According to r²SCAN, from the Fermi surface, IrSn2 in No. 140 has a mean plasma frequency of 5.15 eV.
At the r²SCAN, from the Fermi surface level, Pa14Ni8Cu42Al in P-6 shows a mean plasma frequency of 1.07 eV.
According to r²SCAN, from the Fermi surface, ReGa3 in No. 62 has a mean plasma frequency of 2.11 eV.
According to r²SCAN+rVV10, from the Fermi surface, KPdH2 in Cmcm has a mean plasma frequency of 2.94 eV.